DFT results

Compound	Symmetry	Functional	Result
BaAg4Cu3F12	Im-3	r2SCAN	magnetization 0.12 T
Cs3Mg2PuCl9	P-3m1	r2SCAN+rVV10	magnetization 0.16 T
Rb2Ce2TiSe6	C2/m	r2SCAN+rVV10	magnetization 0.066 T; spin polarisation at the Fermi level 97 %
iron cobalt germanide (Fe6CoGe)	R-3m	r2SCAN	magnetization 2.18 T; spin polarisation at the Fermi level -37 %
V3OF11	P-1	r2SCAN+U+rVV10	magnetization 0.064 T
BaIr2Cu	R3m	r2SCAN	magnetization 0.13 T; spin polarisation at the Fermi level -41 %
magnesium cadmium plutonium oxide (Mg2CdPuO6)	R3	r2SCAN+U	magnetization 0.19 T
cesium strontium zinc fluoride (Cs2SrZn3F12)	R-3m	r2SCAN	magnetization 0.080 T; spin polarisation at the Fermi level -100 %
YMn6Sn6 intermetallic	P6/mmm	r2SCAN	magnetization 0.95 T; spin polarisation at the Fermi level -39 %
NaCuUS3	Cmcm	r2SCAN	magnetization 0.18 T
europium aluminum americium oxide (EuAl3AmO7)	Cmm2	r2SCAN	magnetization 0.95 T; spin polarisation at the Fermi level 100 %
VO(SO4)·5H2O	Pmn21	r2SCAN+U+rVV10	magnetization 0.059 T
zinc platinum rhodium oxide (ZnPt2RhO6)	Cmmm	r2SCAN	magnetization 0.039 T; spin polarisation at the Fermi level -88 %
barium rhodium oxide (Ba4RhO6)	I4/mmm	r2SCAN	magnetization 0.065 T; spin polarisation at the Fermi level -83 %
K2HgNpS4	P2/m	r2SCAN+rVV10	magnetization 0.17 T
lanthanum silver silicide (La2AgSi)	Amm2	r2SCAN	magnetization 0.080 T; spin polarisation at the Fermi level 50 %